r2SCAN+rVV10 run on tetragonal (P42/nmc) ZrO2 with Sc on 6.25% of the cation sites and F on 3.12% of the anion sites, stress-free, one quasi-random Zr30Sc2O62F2 cell (remark: not checked against measurements) finished: Hill bulk modulus = 186 GPa, Hill shear modulus = 73 GPa
LAK on r2SCAN geometries run on non-crystalline InGaZnO4 formed by cooling at 270 kelvin per picosecond, O atom (bonded to 1 In and 2 Ga; 3.38 Å from the defect) at interstitial H (charge -1; as a hydroxyl; nearest metals Ga at 2.3 Å, Ga at 2.8 Å, In at 3.3 Å, In at 3.3 Å and In at 3.6 Å) (remark: such values missed their lab check; a learned potential made the glass; metals trap two of the electrons, and in HSE06 such forms are almost never as stable as charge +1) finished: quadrupole coupling C_Q of ¹⁷O = 5.53 MHz
DFT (PBEsol) run on clean 2×1-reconstructed Si(001) surface, band of the Ge-H stretch of GeH bonded to three Si (one mode per cell) at the reacting site after the step AsH3(g) → AsH2* + H* (at the two atoms of one dimer (bare Si and bare Ge)), in-plane cell area of 2.4 nm² (remark: the product may have lower forms) finished: mean length of the stretching bonds = 1.546 Å
scalar-relativistic Hartree-Fock run on isolated system of one neutral beryllium atom and one neutral thallium atom, collision: head-on, energy: CM frame, electronic state: lowest found (remark: not checked against measurements; lacks spin-orbit coupling, which matters here) finished: distance of closest approach (at 1 eV) = 2.045 Å, distance of closest approach (at 3 eV) = 1.752 Å, distance of closest approach (at 10 eV) = 1.422 Å, distance of closest approach (at 30 eV) = 1.130 Å, distance of closest approach (at 100 eV) = 0.845 Å, distance of closest approach (at 300 eV) = 0.616 Å
HSE06 hybrid DFT run on Nb,N-codoped polar orthorhombic HfO2 (Pca2₁) with Nb on 6.25% of cation sites and N on 3.12% of anion sites, fully relaxed, one Hf30Nb2O62N2 special quasirandom structure (SQS), single-domain, x_1 along the long axis and x_3 along P, with P referenced to fluorite (remark: not checked against measurements) finished: piezoelectric constant d33 = -1.4 pm/V, piezoelectric constant d31 = -5.4 pm/V, piezoelectric constant d32 = -1.9 pm/V, piezoelectric constant d15 = -4.7 pm/V, piezoelectric constant d24 = 6.4 pm/V, piezoelectric constant d33,f of a clamped film (along c) = -3.24 pm/V
rev-vdW-DF2 run on AlHF2 adsorbed on the Ru(0001) surface (remark: this method missed its lab check) finished: adsorption energy (negative if bound) = -2.41 eV, formation energy (against Al(s), HF(g) and H2(g)) = -4.62 eV
optB88-vdW//rev-vdW-DF2 run on C-covered NiSi2(111) surface with Si termination (atomic C adlayer), in-plane cell area 1.15 nm² (remark: not checked against measurements; the surface itself rearranges) finished: mean formation energy per adsorbate (8.7 per nm², against CH4(g) and H2(g)) = 2.33 eV, mean formation energy per adsorbate (9.5 per nm², against CH4(g) and H2(g)) = 2.35 eV, mean formation energy per adsorbate (10.4 per nm², against CH4(g) and H2(g)) = 2.41 eV
r2SCAN-D4//ωB97X-D3(BJ) run on the gas-phase reaction HfCl4 + SiH(OSiH3)3 → HfHCl3 + SiCl(OSiH3)3, second reactant: a molecular model of a hydride; surface modeled: silica (remark: not checked against measurements) finished: reaction enthalpy at 298 K = 96.4 kJ/mol